Calculated properties

r2SCAN run on La2OTe2 (#59) finished: mass density = 6.32 g/cc, energy relative to the most stable decomposition products = 28 meV per atom, atomisation energy per atom = 5.61 eV per atom
r2SCAN+rVV10 run on Li4Sn (R-3m) finished: magnetization M = 0.00 Bohr magnetons per atom
r2SCAN run on V5B12 (R-3m), (11-26) surface finished: vacuum work function = 4.72 eV
r2SCAN run on Ti3Au2C2 (R-3m) finished: E_f = -0.76 eV per atom
r2SCAN run on PtNiTa (#107) finished: magnetization M = 0.00 Bohr magnetons per atom
r2SCAN+U run on Ba4Fe3CrS8O32 (#1) finished: mass density = 3.81 g/cc, energy relative to the most stable decomposition products = 78 meV per atom
HSE06 run on TaSn2Ga3Sr3O14 (#150) finished: computed band gap = 4.49 eV
r2SCAN+D4 run on arsenic tritelluride (#62) finished: computed Eg^dir = 0.60 eV [lab value: As2Te3 (C2/m): band gap = 1.0 eV (298 K)]
HSE06 run on CaNdAlO4 (Cmmm) finished: E_f = -3.27 eV per atom
r2SCAN run on AlHfTaN4 (P21/c) finished: atomic volume = 10.4 Å³ per atom
r2SCAN+rVV10 run on TaCaN2 (#166), (10-14) surface finished: vacuum work function = 1.93 eV
HSE06 run on Ga2GeO5 (Pnnm) finished: computed Eg^dir = 4.48 eV
HSE06+D3 run on CdIn2Se4 (R-3m) finished: atomic volume = 27.0 Å³ per atom
r2SCAN run on GaFe2B2 (#65), (111) surface finished: surface energy γ = 1.87 J/m2
RPBE run on BiRu4Zr3 (#166), (0001) surface finished: N adsorption energy (RPBE) = -1.10 eV
r2SCAN run on TcSn2La12SrO24 (#148) finished: mass density = 5.92 g/cc, energy relative to the most stable decomposition products = 102 meV per atom, atomisation energy per atom = 6.45 eV per atom
r2SCAN run on Ca9Ge2S8 (#8), (001) surface (remark: may be polar) finished: surface energy γ = 0.43 J/m2
r2SCAN run on Al4Ti2C5 (#166) finished: incompressibility = 200 GPa
r2SCAN run on PaSc2CsS4 (#194) finished: shear elastic modulus = 44 GPa, tensile modulus = 111 GPa
r2SCAN run on Ba3O7Te2 (#13) finished: average surface energy of the equilibrium crystal shape = 0.25 J/m2, Wulff area ratio A_{hkl}/A_total for the dominant form = 52 %, equilibrium morphology flatness = 2.14, elongation of the Wulff polyhedron = 1.14, equilibrium crystal shape (ECS) sphericity Ψ = 0.77, energy of formation of a 5 nm nanocrystal = -2.134 eV per atom
r2SCAN run on Zr2LaN3 (#194) finished: atomic volume = 13.7 Å³ per atom
r2SCAN run on CaCdBe(SO4)F4 (Amm2), (001) surface finished: surface energy γ = 0.44 J/m2
r2SCAN run on samarium orthoaluminate (#167) finished: E_f = -3.61 eV per atom [lab value: SmAlO3 (perovskite, Pnma): formation enthalpy = -1790 kJ/mol, or -3.7104 eV/atom (298 K)]
DD-RSH-CAM with spin-orbit coupling run on SrAgSeF (P4/nmm) finished: computed lowest direct band-to-band transition energy minus band gap in DD-RSH-CAM = 0.00 eV
G0W0@r2SCAN run on GaMg2LiTe4 (#121), start: r²SCAN finished: smallest vertical quasi-particle gap at the G₀W₀ level with an r²SCAN reference = 3.51 eV, difference between the direct and fundamental band gaps (G0W0 from r2SCAN) = 0.21 eV
HSE06 run on Th3B4O12 (#220) finished: computed band gap = 4.63 eV
r2SCAN run on Sn2In5Sc3Zn2O18 (#143) finished: atomic volume = 12.0 Å³ per atom
r2SCAN run on AuPtLa (#51), neutral point defect Vac(Pt) finished: net moment change per monovacancy (ΔM_vac) = 0.00 μ_B
HSE06+MBD-FI (on r2SCAN+rVV10's structures) run on LiSn2O6H3 (#8), scheme: MBD-FI, parts: layers (remark: unreliable with an alkali metal) finished: interlayer binding energy (HSE06+MBD-FI) = 88.5 meV/Å²
PBEsol run on Tc3As (C2/m) finished: magnetization M = 0.00 Bohr magnetons per atom
r2SCAN run on Os3As2S4 (#14) finished: E_f = -0.35 eV per atom
HSE06 run on (H3O)Ti2O3(HF)F3·2H2O (#4) finished: computed band gap = 3.62 eV